Simulation summary

r2SCAN gives CaLaIrGa (space group Amm2) a nearest neighbours (Ir–Ga) of 2.58 Å, a nearest neighbours (La–Ir) of 3.01 Å and a nearest neighbours (Ca–Ga) of 3.08 Å.
r2SCAN+U predicts that tetragonal ZrTaVO6 (space group P42nm) has a largest spin moment within a sphere of 1.55 μB and a best other order less best altermagnet of -0.9 meV per magnetic atom.
r2SCAN predicts that orthorhombic Ba2Ag3Zn (space group Fmmm) has a unscreened plasma energy of free electrons of 3.84 eV, a least unscreened plasma energy over polarisations of 3.03 eV, a lowest plasmon of 7.49 eV, a plasmonic quality −ε1/ε2 at 633 nm of 0.82, a sunlight absorbed by an opaque piece of 37 % and a daylight through a 10 nm film of 40 %.
r2SCAN gives orthorhombic Ag3Te2Se (space group Immm) a mean Bader basin volume (Ag) of 18.9 Å³, a mean Bader basin volume (Te) of 29.1 Å³ and a mean Bader basin volume (Se) of 24.9 Å³.